First-principles data

tetragonal Ga2Al in P4/mmm, neutral interstitial Al (Al_i), 54-atom simulation cell, Ga-rich chemical potentials | GAM (remark: doubtful: it includes the strain energy of another functional's geometry) | formation enthalpy 0.84 eV
orthorhombic ordered Ba0.5Ca0.5SnO3 in Pmn21, neutral O vacancy (VO) (site 1 of 4), vs. pure elements, 40 atoms/cell | HSE06 | formation enthalpy 4.31 eV
tetragonal Sr2NbO4 in I4/mmm, neutral Nb vacancy (VNb), vs. pure elements, 35 atoms/cell | r2SCAN+D3(BJ) | formation enthalpy 0.74 eV
orthorhombic Ta2WTiC4 in Cmmm, neutral antisite Ta on the W sublattice (TaW), vs. pure elements, 32 atoms/cell | r2SCAN | formation enthalpy -1.73 eV
cubic BaPdP in P213, neutral C in an interstitial position (C_i), vs. pure elements, 24 atoms/cell | PBEsol | formation enthalpy 2.73 eV
monoclinic TaW2S4Se2 in Cm, neutral S vacancy (VS) (site 2 of 4), vs. pure elements, 27 atoms/cell | PBEsol (remark: doubtful: it includes the strain energy of another functional's geometry) | formation enthalpy 3.35 eV
hexagonal Zr3TiWSi3 in P-6c2, neutral antisite Ti on the W sublattice (TiW), vs. pure elements, 32 atoms/cell | OFR2 (remark: doubtful: it includes the strain energy of another functional's geometry) | formation enthalpy -1.09 eV
orthorhombic AuSbTe2 in Cmmm, neutral antisite Sb on the Te sublattice (SbTe), vs. pure elements, 32 atoms/cell | rev-vdW-DF2 (remark: doubtful) | formation enthalpy 0.01 eV
tetragonal MgWRh6 in P4/mmm, neutral antisite W on the Rh sublattice (WRh) (site 1 of 2), vs. pure elements, 32 atoms/cell | PBEsol | formation enthalpy 0.64 eV
hexagonal Zr2PtPdAl2 in P-6m2, neutral Pt vacancy (VPt), vs. pure elements, 36 atoms/cell | LDA (remark: doubtful: it includes the strain energy of another functional's geometry) | formation enthalpy 3.38 eV
hexagonal LuIr3B2 in P6/mmm, neutral Lu vacancy (VLu), vs. pure elements, 36 atoms/cell | r2SCAN | formation enthalpy 4.00 eV
Y2Pt5Cu5 in Pmmm, neutral Pt vacancy (next to 4 Cu, 5 Pt and 3 Y), 24-atom cell, from the pure elements | LDA (remark: doubtful: it includes the strain energy of another functional's geometry) | formation enthalpy 2.21 eV
monoclinic In2Ga2BAs5 in Cm, neutral antisite In on the As sublattice (InAs) (site 1 of 5), vs. pure elements, 50 atoms/cell | PBEsol | formation enthalpy 1.32 eV
Ti2MnTe6 in P-3m1, neutral Mn interstitial, 36-atom cell, from the pure elements | LDA (remark: doubtful: it includes the strain energy of another functional's geometry) | formation enthalpy 0.15 eV
cubic Sr3ZnN in Pm-3m, neutral N vacancy (VN), vs. pure elements, 35 atoms/cell | SOGGA (remark: doubtful: it includes the strain energy of another functional's geometry) | formation enthalpy 0.99 eV
orthorhombic Pt2NiCu5 in Pbam, neutral Ni vacancy (VNi), vs. pure elements, 32 atoms/cell | PBEsol | formation enthalpy 1.17 eV
tetragonal BaCa3Pd in I4mm, neutral Ca vacancy (VCa) (5-fold site), vs. pure elements, 25 atoms/cell | PBEsol | formation enthalpy 0.95 eV
monoclinic Zr2AuC in P21/m, neutral C vacancy (VC), vs. pure elements, 32 atoms/cell | PET-MAD-S 1.6 (machine-learned potential) | formation enthalpy 2.49 eV
orthorhombic ordered In0.2Ga0.2Al0.6N in Imm2, neutral antisite Ga on the In sublattice (GaIn), vs. pure elements, 50 atoms/cell | PBEsol | formation enthalpy -1.34 eV
CaYSc2Se4 in P2/m, neutral Se vacancy (next to 1 Ca, 3 Sc and 2 Y), 32-atom cell, from the pure elements | r2SCAN | formation enthalpy 4.33 eV
hexagonal ordered In1.5Al0.5O3 in P-6m2, neutral O vacancy (VO) (next to 3 Al), vs. pure elements, 30 atoms/cell | HSE06 (remark: doubtful: it includes the strain energy of another functional's geometry) | formation enthalpy 5.99 eV
tetragonal ordered Cd0.8Zn0.2Te in I-4, neutral antisite Zn on the Cd sublattice (ZnCd), vs. pure elements, 30 atoms/cell | HSE06 (remark: doubtful: it includes the strain energy of another functional's geometry) | formation enthalpy -0.09 eV
monoclinic ZrTi2MoN2 in P2/m, neutral antisite Ti on the Mo sublattice (TiMo), vs. pure elements, 24 atoms/cell | LDA (remark: doubtful: it includes the strain energy of another functional's geometry) | formation enthalpy -1.28 eV
monoclinic Sb3O4Cl in P2/c, neutral H in an interstitial position (H_i), vs. pure elements, 32 atoms/cell | PBEsol (remark: doubtful: this method may have relaxed the cell to another structure than the given one) | formation enthalpy 1.29 eV
orthorhombic ordered Cd0.6Zn0.4S0.8Te0.2 in Imm2, neutral antisite Zn on the Cd sublattice (ZnCd) (site 1 of 3), vs. pure elements, 30 atoms/cell | PBEsol | formation enthalpy -0.22 eV
orthorhombic WVS3Se in Imm2, neutral W vacancy (Vac_W), vs. pure elements, 24 atoms/cell | r2SCAN+D3(BJ) | formation enthalpy 6.19 eV
orthorhombic Mo5RuIrAl in Pmm2, neutral Mo vacancy (VMo) (site 1 of 3), vs. pure elements, 32 atoms/cell | r2SCAN-L (remark: doubtful: it includes the strain energy of another functional's geometry) | formation enthalpy 2.54 eV
trigonal ordered Ga0.5Al0.5P0.5Sb0.5 in P3m1, neutral P vacancy (VP) (site 2 of 3), vs. pure elements, 48 atoms/cell | MS-PBEl (remark: doubtful: it includes the strain energy of another functional's geometry) | formation enthalpy 2.44 eV
rhombohedral Si6C in R3m, neutral interstitial Si (Si_i), 42-atom simulation cell, Si-rich chemical potentials | HSE06 (remark: doubtful: it includes the strain energy of another functional's geometry) | formation enthalpy 0.58 eV
monoclinic Pd4CuIn in C2/m, neutral Pd vacancy (VPd) (next to 3 Cu, 2 In and 7 Pd), vs. pure elements, 36 atoms/cell | PBEsol | formation enthalpy 1.29 eV
monoclinic CdZn5S5Se in Cm, neutral interstitial S (S_i), vs. pure elements, 36 atoms/cell | r2SCAN | formation enthalpy 1.79 eV
monoclinic Ta2Nb4CN5 in C2/m, neutral antisite C on the N sublattice (CN) (next to 5 Nb and 1 Ta), vs. pure elements, 36 atoms/cell | OFR2 (remark: doubtful: it includes the strain energy of another functional's geometry) | formation enthalpy 1.43 eV